Computed values

| crystal | symmetry | case | method | remark | EA [eV] |
|---|---|---|---|---|---|
| platinum nickel sulfide (PtNiS4) | P2/m | nanosheet, 2 layers | N12-SX | doubtful: this k-mesh is coarse for a metal | 5.23 |